Calculated properties

| compound | system | functional | remark | ΔE$_B$(In 3d) with respect to the pristine-film In average [eV] |
|---|---|---|---|---|
| amorphous In-Ga-Zn-O (In:Ga:Zn = 3:2:1) | In atom (with a share of the trapped electrons; neighbours O at 2.18, 2.18, 2.18 and 2.31 Å; nearest metal In at 2.84 Å; 3.67 Å from the defect) at an O vacancy holding one H (charge -1; as H on metal; the missing O was bonded to 1 In, 1 Ga and 1 Zn; nearest metals Zn at 1.9 Å, Ga at 1.9 Å, In at 2.2 Å, Ga at 3.2 Å and In at 3.7 Å) | LAK ΔSCF on r2SCAN geometries | not checked against measurements; a learned potential made the glass; metals trap two of the electrons, and in HSE06 such forms are almost never as stable as charge +1; without the cell's charged background, about 0.2 eV higher per unit of positive charge | -0.07 |
| amorphous ternary oxide containing indium and gallium in a mole ratio of 3 to 1 | In atom (with a share of the trapped electrons; neighbours O at 2.03, 2.17 and 2.18 Å; nearest metal In at 3.10 Å; 1.5 Å from the defect) at an O vacancy (charge 0; the missing O was bonded to 4 In; nearest metals In at 1.5 Å, In at 2.2 Å, In at 2.2 Å, In at 2.5 Å and In at 3.7 Å) | r2SCAN ΔSCF | not checked against measurements; a learned potential made the glass | 0.01 |
| amorphous In-Ga-Zn-O (In:Ga:Zn = 2:1:1) | In atom (with a share of the trapped electrons; neighbours O at 2.12, 2.16, 2.29 and 2.34 Å; nearest metal In at 3.02 Å; 2.07 Å from the defect) at an O vacancy holding one H (charge -1; as H on metal; the missing O was bonded to 2 In and 1 Ga; nearest metals In at 2.0 Å, In at 2.1 Å, Ga at 2.1 Å, Zn at 2.7 Å and Zn at 3.2 Å) | HSE06 ΔSCF on r2SCAN geometries | not checked against measurements; a learned potential made the glass; it may ionize in a larger cell; metals trap two of the electrons, and in HSE06 such forms are almost never as stable as charge +1; without the cell's charged background, about 0.2 eV higher per unit of positive charge | -0.93 |
| amorphous In-Ga-Zn-O (In:Ga:Zn = 2:1:2) | In atom (neighbours O at 2.02, 2.11, 2.14 and 2.23 Å; nearest metal Ga at 2.95 Å; 2.4 Å from the defect) at an O vacancy (charge +2; the missing O was bonded to 2 In and 1 Ga; nearest metals Ga at 2.0 Å, In at 2.4 Å, In at 2.4 Å, Zn at 3.1 Å and Ga at 3.3 Å) | LAK ΔSCF on r2SCAN geometries | not checked against measurements; a learned potential made the glass; without the cell's charged background, about 0.2 eV higher per unit of positive charge | 1.01 |
| amorphous ternary oxide containing indium and gallium in a mole ratio of 1 to 5 | In atom (with a share of the trapped electrons; neighbours O at 2.24, 2.25, 2.27 and 2.28 Å; nearest metal In at 2.95 Å; 5.06 Å from the defect) at interstitial H (charge -1; as a hydroxyl; nearest metals Ga at 2.4 Å, Ga at 2.7 Å, In at 2.7 Å, Ga at 2.8 Å and In at 3.2 Å) | r2SCAN ΔSCF | not checked against measurements; a learned potential made the glass; it may ionize in a larger cell; metals trap two of the electrons, and in HSE06 such forms are almost never as stable as charge +1; without the cell's charged background, about 0.2 eV higher per unit of positive charge | -0.90 |
| amorphous ternary oxide containing indium and gallium in a mole ratio of 2 to 1 | In atom (neighbours O at 2.02, 2.03, 2.10 and 2.10 Å; nearest metal Ga at 3.14 Å; 2.27 Å from the defect) at an O vacancy (charge +2; the missing O was bonded to 3 In and 1 Ga; nearest metals In at 2.3 Å, Ga at 2.4 Å, In at 2.5 Å, In at 3.2 Å and Ga at 3.5 Å) | LAK ΔSCF on r2SCAN geometries | not checked against measurements; a learned potential made the glass; without the cell's charged background, about 0.2 eV higher per unit of positive charge | 0.66 |
| amorphous In-Ga-Zn-O (In:Ga:Zn = 3:1:1) | In atom (neighbours O at 2.06, 2.06, 2.10, 2.13 and 2.33 Å; nearest metal Ga at 3.00 Å), defect-free, quenched sample 5 | LAK ΔSCF on r2SCAN geometries | not checked against measurements; a learned potential made the glass | -0.06 |